LiLa3HfTiO9 [Pc] was studied in r²SCAN, where its volume equals 13 Å³ per atom.
Within r²SCAN, GaAl3O6 [Pc] is found to have a magnetic moment of 0.0 μB per atom.
Within r²SCAN, triclinic N3O15Zr4P2F11 [P1] is found to have a formation energy of -2.5 eV per atom.
Within r²SCAN+rVV10, monoclinic Zn2GaO6N [P2_1/c] is found to have a formation energy of -1.3 eV per atom.
Sc2B [P-6m2] was studied in r²SCAN (remark: the magnetic order is undecided), where its magnetic moment equals 0.3 μB per atom.
orthorhombic Zn2Lu2O5 [Pca2_1] was studied in r²SCAN, where its density equals 8.18 g/cm³, its energy above competing phases equals 62 meV/atom and its cohesive energy equals 5.68 eV/atom.
Within r²SCAN+rVV10, monoclinic UAu2Te6 [C2/m] (remark: the magnetic order is undecided) is found to have a largest atomic moment of 2.24 μB, a magnetisation of 0.00 T, a size of the spin polarisation at Fermi level of 0.00 % and a lead of parallel spins over the best other order of 0.0 meV per magnetic atom.
Within r²SCAN+rVV10, trigonal Bi2TlAsTe2 [P-3m1] is found to have a formation energy of -0.2 eV per atom.
tetragonal RuFeBaGe2 [I-4m2] was studied in r²SCAN, where its bulk modulus equals 67 GPa.
Within r²SCAN, hexagonal ZrRhAlO5 [P6_3mc] is found to have a formation energy of -2.5 eV per atom.
Within r²SCAN, SnGe2Si [Pna21] is found to have a volume of 25 Å³ per atom.
Within r²SCAN+rVV10, C3Sb5As [P-3] is found to have a volume of 23 Å³ per atom.